Within r2SCAN meta-GGA, Y4NiCu3Si4 (space group P-6m2, no. 187) is found to have a width of the spectral range with hyperbolic behavior of 0.00 eV, a chroma of 27, a CIE 1976 lightness (L*) of 76, a colour coordinate a* of -1, a CIELAB b* of 27 and a minimum plasma energy over polarizations of 1.05 eV. Zr2CHF (space group P3m1) was studied in r²SCAN+rVV10, where its width of the spectral range with hyperbolic behavior equals 0.81 eV, its chroma equals 26, its CIE 1976 lightness (L*) equals 80, its colour coordinate a* equals -4, its CIELAB b* equals 25 and its minimum plasma energy over polarizations equals 0.45 eV. LiPdZn2 (space group Fm-3m, no. 225) was studied in r2SCAN meta-GGA, where its width of the spectral range with hyperbolic behavior equals 0.00 eV, its chroma equals 25, its CIE 1976 lightness (L*) equals 94, its colour coordinate a* equals -7, its CIELAB b* equals 23 and its minimum plasma energy over polarizations equals 8.57 eV. Within r2SCAN meta-GGA, YThSbTe (space group P4/mmm) is found to have a width of the spectral range with hyperbolic behavior of 0.00 eV, a chroma of 7, a CIE 1976 lightness (L*) of 55, a colour coordinate a* of 3, a CIELAB b* of -7 and a minimum plasma energy over polarizations of 4.85 eV. Within r2SCAN meta-GGA, NbC (space group P63/mmc, no. 194) is found to have a width of the spectral range with hyperbolic behavior of 0.00 eV, a chroma of 1, a CIE 1976 lightness (L*) of 74, a colour coordinate a* of 0.00, a CIELAB b* of -1 and a minimum plasma energy over polarizations of 4.04 eV. ordered Ta0.5Nb0.5S3 (space group Pm, no. 6) was studied in r2SCAN meta-GGA, where its width of the spectral range with hyperbolic behavior equals 1.33 eV, its chroma equals 13, its CIE 1976 lightness (L*) equals 69, its colour coordinate a* equals 1, its CIELAB b* equals 13 and its minimum plasma energy over polarizations equals 1.28 eV. Within r2SCAN meta-GGA, Y2Ir2In (space group Immm, no. 71) is found to have a width of the spectral range with hyperbolic behavior of 0.00 eV, a chroma of 7, a CIE 1976 lightness (L*) of 72, a colour coordinate a* of 6, a CIELAB b* of -3 and a minimum plasma energy over polarizations of 2.99 eV. BaPt2Ge2 (space group P4/nmm, no. 129) was studied in r2SCAN meta-GGA, where its width of the spectral range with hyperbolic behavior equals 0.00 eV, its chroma equals 11, its CIE 1976 lightness (L*) equals 79, its colour coordinate a* equals 0.00, its CIELAB b* equals 11 and its minimum plasma energy over polarizations equals 2.76 eV. HgTi2Si2N5 (space group R-3m, no. 166) was studied in r²SCAN+rVV10, where its width of the spectral range with hyperbolic behavior equals 1.25 eV, its chroma equals 28, its CIE 1976 lightness (L*) equals 66, its colour coordinate a* equals 3, its CIELAB b* equals 28 and its minimum plasma energy over polarizations equals 0.18 eV. Within r2SCAN meta-GGA, Lu2Mg3Pd5 (space group R-3m, no. 166) is found to have a width of the spectral range with hyperbolic behavior of 0.00 eV, a chroma of 10, a CIE 1976 lightness (L*) of 80, a colour coordinate a* of 0.00, a CIELAB b* of 10 and a minimum plasma energy over polarizations of 6.06 eV. Within r2SCAN meta-GGA, Pd2Te (space group P4/nmm, no. 129) is found to have a width of the spectral range with hyperbolic behavior of 0.00 eV, a chroma of 8, a CIE 1976 lightness (L*) of 74, a colour coordinate a* of 7, a CIELAB b* of 4 and a minimum plasma energy over polarizations of 4.51 eV. Within r2SCAN meta-GGA, LiMgGa (space group P3m1, no. 156) is found to have a width of the spectral range with hyperbolic behavior of 0.00 eV, a chroma of 8, a CIE 1976 lightness (L*) of 84, a colour coordinate a* of 1, a CIELAB b* of -8 and a minimum plasma energy over polarizations of 4.93 eV. Within r²SCAN+rVV10, BaAl2 (space group Fd-3m, no. 227) is found to have a width of the spectral range with hyperbolic behavior of 0.00 eV, a chroma of 3, a CIE 1976 lightness (L*) of 80, a colour coordinate a* of 3, a CIELAB b* of -2 and a minimum plasma energy over polarizations of 4.90 eV. Within r2SCAN meta-GGA, Li15Cu8Si8 (space group R3m, no. 160) is found to have a width of the spectral range with hyperbolic behavior of 0.00 eV, a chroma of 24, a CIE 1976 lightness (L*) of 63, a colour coordinate a* of 21, a CIELAB b* of 12 and a minimum plasma energy over polarizations of 4.43 eV. Within r2SCAN meta-GGA, KAu5 (space group P6/mmm, no. 191) is found to have a width of the spectral range with hyperbolic behavior of 0.39 eV, a chroma of 7, a CIE 1976 lightness (L*) of 78, a colour coordinate a* of -5, a CIELAB b* of 4 and a minimum plasma energy over polarizations of 4.90 eV. LuNiSi2 (space group Cmcm, no. 63) was studied in r2SCAN meta-GGA, where its width of the spectral range with hyperbolic behavior equals 0.00 eV, its chroma equals 4, its CIE 1976 lightness (L*) equals 75, its colour coordinate a* equals -3, its CIELAB b* equals 2 and its minimum plasma energy over polarizations equals 4.02 eV. Within r2SCAN meta-GGA, MoNiP (space group P-62m, no. 189) is found to have a width of the spectral range with hyperbolic behavior of 0.00 eV, a chroma of 1, a CIE 1976 lightness (L*) of 76, a colour coordinate a* of 0.00, a CIELAB b* of 1 and a minimum plasma energy over polarizations of 2.61 eV. Within r2SCAN meta-GGA, AuSnSb (space group P213) is found to have a width of the spectral range with hyperbolic behavior of 0.00 eV, a chroma of 0.00, a CIE 1976 lightness (L*) of 85, a colour coordinate a* of 0.00, a CIELAB b* of 0.00 and a minimum plasma energy over polarizations of 3.11 eV. Within r2SCAN meta-GGA, ordered Ba1.5Sr0.5Ir (space group P-3m1, no. 164) is found to have a width of the spectral range with hyperbolic behavior of 0.00 eV, a chroma of 4, a CIE 1976 lightness (L*) of 66, a colour coordinate a* of -4, a CIELAB b* of 0.00 and a minimum plasma energy over polarizations of 1.63 eV. Within r2SCAN meta-GGA, CaF2-type PtGa2 is found to have a width of the spectral range with hyperbolic behavior of 0.00 eV, a chroma of 32, a CIE 1976 lightness (L*) of 89, a colour coordinate a* of -3, a CIELAB b* of 32 and a minimum plasma energy over polarizations of 8.47 eV. Sr3In2 (space group I4/mmm, no. 139) was studied in r2SCAN meta-GGA, where its width of the spectral range with hyperbolic behavior equals 0.00 eV, its chroma equals 9, its CIE 1976 lightness (L*) equals 81, its colour coordinate a* equals 8, its CIELAB b* equals 5 and its minimum plasma energy over polarizations equals 3.29 eV. L21 Cu2ZrAl was studied in r2SCAN meta-GGA, where its width of the spectral range with hyperbolic behavior equals 0.00 eV, its chroma equals 10, its CIE 1976 lightness (L*) equals 73, its colour coordinate a* equals 4, its CIELAB b* equals 9 and its minimum plasma energy over polarizations equals 5.47 eV. Within r2SCAN meta-GGA, MgAlGe (space group P4/nmm, no. 129) is found to have a width of the spectral range with hyperbolic behavior of 0.00 eV, a chroma of 17, a CIE 1976 lightness (L*) of 73, a colour coordinate a* of 7, a CIELAB b* of -16 and a minimum plasma energy over polarizations of 5.01 eV. MgGa2 (space group I41/amd, no. 141) was studied in r2SCAN meta-GGA, where its width of the spectral range with hyperbolic behavior equals 0.00 eV, its chroma equals 0.00, its CIE 1976 lightness (L*) equals 95, its colour coordinate a* equals 0.00, its CIELAB b* equals 0.00 and its minimum plasma energy over polarizations equals 7.38 eV. Within r2SCAN meta-GGA, MoO2 (space group I4/m, no. 87) is found to have a width of the spectral range with hyperbolic behavior of 0.53 eV, a chroma of 17, a CIE 1976 lightness (L*) of 57, a colour coordinate a* of 0.00, a CIELAB b* of -17 and a planar-surface α_s of 64 %. Sr3Pt (space group Cmcm, no. 63) was studied in r2SCAN meta-GGA, where its width of the spectral range with hyperbolic behavior equals 0.00 eV, its chroma equals 20, its CIE 1976 lightness (L*) equals 80, its colour coordinate a* equals -3, its CIELAB b* equals 20 and its minimum plasma energy over polarizations equals 1.75 eV. Within r²SCAN+rVV10, Hf4C3F2 (space group P-3m1, no. 164) is found to have a width of the spectral range with hyperbolic behavior of 0.57 eV, a chroma of 19, a CIE 1976 lightness (L*) of 62, a colour coordinate a* of 8, a CIELAB b* of 18 and a minimum plasma energy over polarizations of 0.27 eV. Within r2SCAN meta-GGA, TaWTe4 (space group P-6m2) is found to have a width of the spectral range with hyperbolic behavior of 0.11 eV, a chroma of 1, a CIE 1976 lightness (L*) of 70, a colour coordinate a* of 0.00, a CIELAB b* of -1 and a minimum plasma energy over polarizations of 0.46 eV. BiSb (space group R3m) was studied in r²SCAN+D4, where its width of the spectral range with hyperbolic behavior equals 0.00 eV, its chroma equals 3, its CIE 1976 lightness (L*) equals 90, its colour coordinate a* equals -2, its CIELAB b* equals -2 and its planar-surface α_s equals 29 %. Within r2SCAN meta-GGA, BaYNi4P4 (space group P4/mmm, no. 123) is found to have a width of the spectral range with hyperbolic behavior of 0.00 eV, a chroma of 8, a CIE 1976 lightness (L*) of 71, a colour coordinate a* of -6, a CIELAB b* of 6 and a minimum plasma energy over polarizations of 2.67 eV. CaMgAl4 (space group F-43m, no. 216) was studied in r2SCAN meta-GGA, where its width of the spectral range with hyperbolic behavior equals 0.00 eV, its chroma equals 3, its CIE 1976 lightness (L*) equals 87, its colour coordinate a* equals -2, its CIELAB b* equals -2 and its minimum plasma energy over polarizations equals 6.83 eV. Within r2SCAN meta-GGA, Li2MgGe3 (space group P2/m) is found to have a width of the spectral range with hyperbolic behavior of 0.00 eV, a chroma of 1, a CIE 1976 lightness (L*) of 89, a colour coordinate a* of 0.00, a CIELAB b* of 1 and a minimum plasma energy over polarizations of 5.76 eV.